DFT results

r2SCAN+D4 predicts that the BiKSeTe (112̄0) surface (#160) (thickness t = 4.4 Å) has an ionization energy of 4.60 eV. HSE06 gives the PtGdSi (110) surface (#109) (thickness t = 4.3 Å) a work function of 3.55 eV. HSE06 gives neutral As on the Sb site (site 1 of 2) in In₇PAs₄Sb₂ (#1) (28-atom supercell, elemental reference states) (remark: doubtful: it includes the strain energy of another functional's geometry) a defect formation energy of -0.32 eV. mBEEF predicts that the MgB₂C₂ (001) surface (#58) (thickness t = 8.3 Å) has an ionization energy of 5.36 eV. rVV10 gives a sheet of GeSbTe3 (R3m) (3 layers) a calculated band gap of 0.00 eV. optB86b-vdW predicts that W substituting for Sn in Cu3Sn (P63/mmc) (16.7% W) has a density of states within about 0.4 eV of the Fermi level of 0.368 states/eV per atom. N12 predicts that the (311) surface of diamond cubic Si (Fd-3m) (16.4 Å film, hydrogen-capped) has an ionization energy of 4.56 eV. optB86b-vdW predicts that Ag substituting for Rh in Sn₄PdRhCa₂ (#38) (1 in every 4 substituted) has a density of states within about 0.4 eV of the Fermi level of 0.379 states/eV per atom. r2SCAN+D3(BJ) predicts that Be₂H₃BO₅ (#1) has a lattice constant a of 4.412 Å, a lattice constant b of 4.426 Å and a lattice constant c of 5.246 Å. r2SCAN+D3(BJ)-ATM gives the neutral P vacancy in Ga₇P₂As₅ (#119) (28-atom supercell, elemental reference states) (remark: doubtful: it includes the strain energy of another functional's geometry) a defect formation energy of 3.49 eV. MACE-MPA-0 (machine-learned potential) gives neutral Si on the Ni site (next to 8 Ni and 4 Si) in Ga₂Ni₅Si (#139) (32-atom supercell, elemental reference states) a defect formation energy of -0.47 eV. MS-B86bl gives the neutral Pd vacancy (11-fold site) in Pd₅ScS (#123) (28-atom supercell) a density of states within about 0.4 eV of the Fermi level of 0.410 states/eV per atom. HSE06 gives InSe (#59) a density of states within about 0.4 eV of the Fermi level of 0.118 states/eV per atom. PBEsol predicts that the AgCo₂ (101̄0) surface (#164) (thickness t = 4.5 Å) has a density of states within about 0.2 eV of the Fermi level of 0.999 states/eV per atom, a spin polarisation near the Fermi level of -69.40 % and a largest spin moment on one atom of 1.789 μB. SG4 gives a (100)-oriented film of Cd₂Cu₉Ca (roughly 8 Å in thickness, outermost Cd sites occupied by Ag) a work function of 4.35 eV. PBEsol predicts that ordered Cd₀.₁₂₅Hg₀.₁₂₅Zn₀.₇₅Te (#8) has an energy of formation of -0.34 eV/atom. r²SCAN predicts that CaSrGeO₄ (#63) has a volume of 12.4 Å³/atom. r2SCAN+rVV10+SOC gives the GaPtBa (001) surface (#198) (thickness t = 3.4 Å) a calculated band gap of 0.00 eV. vdW-DF-C09 gives ordered LaSi₀.₈₇₅Ge₀.₁₂₅ (#8) a density of states within about 0.4 eV of the Fermi level of 0.807 states/eV per atom. HISS gives a neutral Zr-on-Ir antisite in Zr4IrGa (P4/mcc) (24-atom cell) a density of states within about 0.4 eV of the Fermi level of 0.871 states/eV per atom. PBEsol predicts that the NiCo₃ (100) surface (#59) (thickness t = 4.0 Å) has a calculated band gap of 0.00 eV. HSE06 gives Y substituting for Sn in Cu2ZnSnS4 (I-4) (1 in 4) (remark: doubtful: it includes the strain energy of another functional's geometry) a substitution energy of -2.53 eV. r²SCAN predicts that the Cu₆Ni₅Rh (001) surface (#10) (thickness t = 6.1 Å) has a net moment of 0.36 μB/atom. LDA gives the neutral Al vacancy in AlGa₆Mg (#123) (32-atom supercell, elemental reference states) (remark: doubtful: it includes the strain energy of another functional's geometry) a defect formation energy of 0.14 eV.